{"compound": "monoclinic Ga2O3", "system": "Be_Ga-S_O pair, charge -1, on the Ga site with 4 O at 1.84 to 1.87 Å and the O site with 3 Ga at 1.84 to 1.94 Å, atom: Ga with 5 O at 1.94 to 2.11 Å and 1 S at 2.26 Å, 2.3 Å from the defect", "method": "PBEsol ΔSCF on r2SCAN geometries", "remark": "such values missed their lab check, which had only other elements", "Ga 2p XPS chemical shift vs. the equivalent site in the defect-free crystal [eV]": -0.45, "Ga 2p XPS chemical shift vs. the mean of all gallium sites in the defect-free crystal [eV]": -0.52}
{"compound": "amorphous Ga-Zn mixed oxide with a molar Ga-to-Zn ratio of 5:1", "system": "Ga atom (with a share of the trapped electrons; neighbours O at 1.90, 1.90 and 1.96 Å; nearest metal Ga at 2.64 Å; 1.52 Å from the defect) at an O vacancy (charge 0; the missing O was bonded to 3 Ga; nearest metals Ga at 1.5 Å, Ga at 1.8 Å, Ga at 2.4 Å, Zn at 3.2 Å and Ga at 3.5 Å)", "method": "r2SCAN ΔSCF", "remark": "not checked against measurements; a learned potential made the glass", "ΔEB(Ga 2p) with respect to the pristine-film Ga average [eV]": -0.26}